| Compound | Space group | Functional | Remark | Formation energy [eV per atom] |
|---|---|---|---|---|
| AgCuNb | P6_3/mmc | rSCAN | doubtful: it includes the strain energy of another functional's geometry | 0.1 |
| Zn2Pd3Mg3 | Immm | rev-vdW-DF2 | doubtful: it includes the strain energy of another functional's geometry | -0.6 |
| Ti2As3S | P4mm | r²SCAN | - | -0.8 |
| Nb2YCs3O8 | P-3m1 | r2SCAN+D3(BJ) | - | -2.9 |
| Sn2Bi2STe4 | P-3m1 | rVV10 | - | -0.3 |
| Ni2CuW | I-4m2 | r²SCAN | - | 0.2 |
| GaPd3Ca2 | R-3m | HSE06 | - | -0.9 |
| CuLaAl | P4/nmm | HSE06 | - | -0.4 |
| MoV2TiSe6 | R3 | revTPSS | doubtful: it includes the strain energy of another functional's geometry | -0.7 |
| IrLiO2 | P-3m1 | LDA | - | -1.2 |
| Sn2TiHf | P4/mmm | r2SCAN-L | - | -0.2 |
| Co3FeSc6Mg2 | I4mm | PET-OMat-S (machine-learned potential) | - | -0.2 |
| V5TaN3 | Cm | PET-OMat-S (machine-learned potential) | - | -1.0 |
| HfZr2GeO8 | I-4 | LDA | - | -3.4 |
| PbPdF6 | R-3m | SevenNet-l3i5 (machine-learned potential) | - | -1.8 |
| InAl4P2Sb3 | Cm | LDA | doubtful: it includes the strain energy of another functional's geometry | -0.3 |
| TiAgAl5 | P4/mmm | LDA | doubtful: it includes the strain energy of another functional's geometry | -0.1 |
| RuYNaH6 | F-43m | LDA | - | -0.7 |
| Li2CuRh3S6 | R-3 | SCAN | doubtful: it includes the strain energy of another functional's geometry | -0.8 |
| Zn2NaCsP2 | P4mm | r2SCAN+D3(BJ) | - | -0.5 |
| PSeCl | P3m1 | PET-OMat-S+D3(BJ) (machine-learned potential) | - | -0.3 |
| Pt2B | Fm-3m | PET-OMat-S (machine-learned potential) | - | -0.2 |
| In4Te2SeS | R3m | vdW-DF-C09 | - | -0.4 |
| Al3RhIr2Zr3 | P-62m | LDA | doubtful: it includes the strain energy of another functional's geometry | -0.9 |